An O atom (bonded to 2 Ga and 1 Zn; 3.34 Å from the defect) at interstitial H (charge -1; as H on metal; nearest metals Zn at 1.6 Å, Zn at 1.7 Å, Ga at 3.7 Å, In at 3.8 Å and Zn at 3.9 Å) in reduced-density amorphous InGaZnO$_{4}$ (ρ = 4.75 g cm⁻³) was studied in r2SCAN (remark: not checked against measurements; a learned potential made the glass; usually not the lowest form at this charge; includes a lasting rearrangement of the glass; without the cell's charged background, about 0.2 eV higher per unit of positive charge; with the core hole its sign may differ), where its initial-state O 1s core-level shift (CLS) from the mean O binding energy in the defect-free film equals 0.27 eV and its initial-state ΔBE(O 1s) vs. the same atom without the defect equals 0.33 eV.